Calculated properties

At the PET-OMat-S (machine-learned potential) level, monoclinic ordered Hf$_{0.5}$Ti$_{0.5}$O$_2$ (#5) (biaxial ε$_∥$ = +1%, (001) plane) shows an E(ε) − E(0) of 1.841 meV/atom and an average of the two in-plane principal stresses (tension taken as positive) of 2.219 GPa. According to MACE-MPA-0 (machine-learned potential), Zn2SSe (P3m1) (-0.5% uniaxial strain along [0001]) has an E(ε) − E(0) of 0.188 meV/atom and a uniaxial stress (tension positive) of -0.533 GPa. At the PET-OMat-S (machine-learned potential) level, rhombohedral ordered AlP$_{0.5}$As$_{0.5}$ (#160) (biaxial ε$_∥$ = +0.5%, (0001) plane) shows an E(ε) − E(0) of 0.591 meV/atom and an average of the two in-plane principal stresses (tension taken as positive) of 0.829 GPa. According to SevenNet-0 (machine-learned potential), MnFeNi6 (P4/mmm) (-0.75% biaxial strain in the (001) plane) has an E(ε) − E(0) of 0.714 meV/atom and an average of the two in-plane principal stresses (tension taken as positive) of -1.334 GPa. According to PBE+D3(BJ), rhombohedral Bi$_8$Te$_9$ (#166) (+0.75% uniaxial strain parallel to [11-20]) has an E(ε) − E(0) of 0.268 meV/atom and a uniaxial stress (tension positive) of 0.340 GPa. At the PET-OMAD-S (machine-learned potential) level, hexagonal Si$_3$Sb$_4$ (#176) (+1.5% uniaxial strain parallel to [1-100]) shows an E(ε) − E(0) of 0.473 meV/atom and a uniaxial stress (tension positive) of 0.336 GPa. According to BKS (force field), hexagonal SiO$_2$ (#180) (+3% (10-10) biaxial strain, out-of-plane dimension fixed) has an E(ε) − E(0) of 29.07 meV/atom and an average of the two in-plane principal stresses (tension taken as positive) of 10.73 GPa. At the MACE-MPA-0 (machine-learned potential) level, orthorhombic La$_2$YAl$_3$O$_9$ (#65) (biaxial ε$_∥$ = -1.6%, (001) plane) shows an E(ε) − E(0) of 6.692 meV/atom and an average of the two in-plane principal stresses (tension taken as positive) of -6.336 GPa. According to SCAN, orthorhombic PbMg$_2$SeTe$_2$ (#44) (-1% uniaxial strain parallel to [010]) has an E(ε) − E(0) of 0.248 meV/atom and a uniaxial stress (tension positive) of -0.223 GPa. According to PET-MAD-S 1.6+D3(BJ) (machine-learned potential), t-HfO$_2$ (biaxial ε$_∥$ = -3.6%, (001) plane) has an E(ε) − E(0) of 57.98 meV/atom and an average of the two in-plane principal stresses (tension taken as positive) of -24.52 GPa. At the optB88-vdW level, cubic perovskite SrHfO$_3$ (+0.8% uniaxial strain parallel to [110]) shows an E(ε) − E(0) of 0.665 meV/atom and a uniaxial stress (tension positive) of 1.918 GPa. At the rigid-ion Morse (force field) level, orthorhombic BaTiO$_3$ (#20) (biaxial ε$_∥$ = +1.6%, (001) plane) (remark: doubtful) shows an E(ε) − E(0) of 6.459 meV/atom and an average of the two in-plane principal stresses (tension taken as positive) of 4.720 GPa.